Computed values

At the r2SCAN level, Ho2O14S2Te2Zn in P-1, No. 2 shows a holmium phonon band centre of 130 cm^-1, a zinc phonon band centre of 178 cm^-1, a tellurium phonon band centre of 189 cm^-1, a sulfur phonon band centre of 688 cm^-1 and an oxygen phonon band centre of 479 cm^-1.
At the r2SCAN level, Ag2CuO4Pt in P2/m, No. 10 shows a silver phonon band centre of 98 cm^-1, a copper phonon band centre of 208 cm^-1, a platinum phonon band centre of 206 cm^-1 and an oxygen phonon band centre of 474 cm^-1.